First-principles data

crystal & symmetry & system & method & remark & result \\
\hline
Cd$_{4}$TeSe$_{3}$ & Pmm2, No. 25 & indium at the cadmium position (In$_\text{Cd}$), Wyckoff position 1a at (0, 0, 0), chemical potentials most favourable to the defect & r2SCAN+rVV10 with HSE06 band edges & - & formation energy (E$_{F}$ = E$_{g}$/2) -0.31 eV \\
Rb$_{2}$PuO$_{2}$Cl$_{4}$ & C2/m, No. 12 & (110) facet, terminated by Cl over Rb & r2SCAN+rVV10 & - & Δz of surface Cl (positive away from the slab center) 0.07 Å \\
LiCa2InGe2 & Pnma & (100) surface, ending in Li (out of LiCa) over Ca (out of LiCa) and CaIn & DFT-r2SCAN & - & Δz of surface Li (positive away from the slab center) -0.15 Å \\
Ho$_{2}$ZnS$_{4}$ & Pnma, No. 62 & (110) facet, terminated by 2 S over ZnS$_{2}$, from the bulk band edges & DFT-HSE06 & 4f levels left out & conduction band minimum below the vacuum level 3.8 eV \\
Hf$_{3}$ZrO$_{8}$ & P$\bar{1}$, No. 2 & chlorine at the oxygen position (Cl$_\text{O}$), Wyckoff 2i, at 0.43 0.35 0.83 in direct coordinates & DFT-HSE06 & further charges may be stable & (+1/0) donor level above the valence band 4.86 eV; (+1/0) donor level below the conduction band 0.65 eV \\
CaAlO(BO$_{3}$) & Ccc2, No. 37 & magnesium at the aluminum position (Mg$_\text{Al}$) & DFT-HSE06 & further charges may be stable & (0/−1) acceptor level above the valence band 1.36 eV; (0/−1) acceptor level below the conduction band 5.23 eV \\
Mg$_{2}$C$_{3}$ & C2/m, No. 12 & electron trapped by its own lattice distortion & DFT-r2SCAN & no self-trapped carrier was found & polaron binding energy 0.00 eV \\
Ti3Sn7O20 & Cmmm & (100) surface, ending in 5 O over Ti3Sn7O10, from the bulk band edges & DFT-HSE06 & - & conduction band minimum below the vacuum level 5.1 eV \\
CrMnIr$_{2}$ & P4/mmm, No. 123 & (111) facet, terminated by CrMnIr$_{2}$ over CrMnIr$_{2}$ & DFT-r2SCAN & - & surface formation energy 2.4 J/m2 \\
ScCo$_{6}$Ge$_{6}$ & P$\bar{6}$2m, No. 189 & - & DFT-r2SCAN & - & total magnetic moment per atom 0.0 μB/atom \\
Zr$_{3}$CuO & Cmcm, No. 63 & dilute As impurity & DFT-r2SCAN & it replaces Cu; with a chemical potential of -0.34 eV for the replaced atom & enthalpy of dissolution of the solute from its elemental form -2.72 eV \\
CdZn3S4 & P-43m & In on Cd's site & r2SCAN with HSE06 band edges & further charges may be stable & no. of unpaired e⁻ (charge +1) 0.00; no. of unpaired e⁻ (charge 0) 1 \\
β-Ga$_{2}$O$_{3}$ & - & sulfur at the oxygen position paired with lithium at the gallium position (S$_\text{O}$–Li$_\text{Ga}$) & PBE0 & Li_Ga–S_O(+4) has rearranged away from the named sites; S_O(+4) may not be converged; the host may rearrange around S_O(+4) & pair binding energy (energy cost of separating the pair) for Li$_\text{Ga}^{0}$ + S$_\text{O}^{+4}$ -> (Li$_\text{Ga}$–S$_\text{O}$)$^{+4}$ 6.43 eV \\
β-MgMoO$_{4}$ & - & neutral oxygen monovacancy (V$_\text{O}$), Wyckoff 8j, x = 0.14, y = 0.36, z = 0.61, oxygen-rich growth & DFT-r2SCAN & - & ΔE$_{f}$ without atomic relaxation 5.46 eV; change in net magnetic moment 0.0 μB \\
UPdSn & P6$_{3}$/mmc, No. 194 & (0001) facet, terminated by a half layer of U over PdSn & DFT-r2SCAN & - & Δz of surface U (positive away from the slab center) -0.04 Å \\
Na(H3PO4)(HSO4) & P21 & (101) surface, ending in Na over H, from the bulk band edges & DFT-HSE06 & - & ionisation energy 8.9 eV \\